DFT results

At the PET-OMat-S+D3(BJ) (machine-learned potential) level, Sr2Y2Cu2SeSTe4 in Amm2 shows a transverse wave speed c_T in a polycrystalline solid of 2.318 km s⁻¹ and a Debye temperature derived from elastic moduli of 259.1 K.
At the LDA level, the (001) ScRu4Sn6 surface in No. 121 (slab thickness = 14.6 Å) shows an E_vac − E_F of 4.7 eV.
At the BEEF-vdW level, a neutral ruthenium vacancy in La2RuZn3 in No. 166 (24-atom supercell) shows a near-Fermi-level density of states (DOS, window half-width ≈ 0.4 eV) of 0.805 states/eV per atom.
At the SevenNet-0 (machine-learned potential) level, MnSi2 in I4/mmm shows an elastic constant C44 of 83.06 GPa and a Poisson's ratio (Hill) of 0.349.